A Zn atom (bonded to 4 O; 2.81 Å from the defect) at interstitial H (charge -1; as a hydroxyl; nearest metals Ga at 2.4 Å, Zn at 2.5 Å, Ga at 2.5 Å, Zn at 2.7 Å and Zn at 2.8 Å) in a-InGaZnO4 model prepared by cooling at 3 K/ps was studied in HSE06 on r2SCAN geometries (remark: such values missed their lab check; a learned potential made the glass; it may ionize in a larger cell; metals trap two of the electrons, and in HSE06 such forms are almost never as stable as charge +1; includes a lasting rearrangement of the glass), where its ⁶⁷Zn NQCC (C_Q) equals -21.0 MHz.